Computed values

formula & symmetry & case & functional & remark & E_surf [J/m²] \\
\hline
(110) Y₂CuGa surface & P4/mmm, #123 & 4.9 Å thick layer & r²SCAN & - & 1.14 \\
(101̄0) AuSn₂Sb surface & R3̄m, #166 & 3.6 Å thick layer & PBEsol & - & 0.58 \\
TiNb3CN3 & R3m & (11-20) surface, 4.6 Å film & PBEsol & - & 2.89 \\
(112̄0) CaHgO₂ surface & P6₃/mmc, #194 & 8.9 Å thick layer & r²SCAN & - & 0.69 \\
(100) Ca₂In₂Bi₃ surface & C2/m, #12 & 8.1 Å thick layer & HSE03 & doubtful: it includes the strain energy of another functional's geometry & 0.46 \\
(110) Ti₄FeRh surface & P4/mmm, #123 & 6.4 Å thick layer & HSE06 & doubtful: it includes the strain energy of another functional's geometry & 2.41 \\
(110) Nb₅Mo surface & P4/mmm, #123 & 4.6 Å thick layer & SOGGA & doubtful: it includes the strain energy of another functional's geometry & 2.62 \\
(112̄0) Sc₂SiS surface & R3̄m, #166 & 9.2 Å thick layer & PBEsol & - & 1.51 \\